DFT results

RPA@r2SCAN gives Nb2CN (Imm2) an E_mix (ref. NbN and NbC, both P6̄m2) of -26.24 meV/atom.